Computed values

* HfZrMo₂S₈ (space group Pm): GFN1-xTB (tight binding) (remark: doubtful: it relaxed to a cell whose proportions differ from the given one's by over 8%) bulk modulus K 51 GPa
* In2Ga2SbP3 (space group Cmm2): DFT (LDA) bulk modulus K 69 GPa
* TaW₂MoN₄ (space group P3m1): PET-MAD-S 1.6 (machine-learned potential) bulk modulus K 296 GPa
* Ga₂Al₃B₃N₈ (space group Pm): PET-OMAD-S (machine-learned potential) bulk modulus K 236 GPa
* InBPSb (space group P3m1): PET-OMat-S+D3(BJ) (machine-learned potential) bulk modulus K 71 GPa
* Ta3Co3Ge2Si (space group P-62m): SevenNet-l3i5 (machine-learned potential) bulk modulus K 205 GPa
* Ga₃AlAs₂PSb (space group Pm): PET-OMAD-S (machine-learned potential) bulk modulus K 63 GPa
* Al₄AsP₃ (space group P-43m): RPBE bulk modulus K 75 GPa
* CoPtNi (space group P3m1): DFT-PBEsol bulk modulus K 247 GPa
* CrW₃ (space group Fm-3m): DFT-PBE bulk modulus K 288 GPa
* Nb₂AsP (space group Imm2): DFT (LDA) bulk modulus K 199 GPa
* YScN2 (space group P4/mmm): DFT-PBE bulk modulus K 175 GPa